| Formula | Case | Functional | Remark | e²qQ/h of ²⁷Al [MHz] | Nuclear quadrupole coupling asymmetry η | Voronoi atomic spin population ρ [electrons] | Ns↑ − Ns↓ in the atom's PAW sphere [electrons] | p-projected spin magnetization within the atom's PAW sphere [electrons] | Integrated d spin density inside the atomic PAW sphere [electrons] |
|---|---|---|---|---|---|---|---|---|---|
| wurtzite aluminium nitride | Be–H defect pair (Be(Al)–H(i)), charge -1, spin 1/2, about Cs symmetry, nucleus: Al with 4 N at 1.90 to 1.92 Å and 1 H at 1.94 Å, 1.94 Å from the atom with the most spin, mean of 2 alike | HSE | this charge is never the stable one | 1.40 | 0.74 | 0.006 | -0.002 | -0.002 | 0.008 |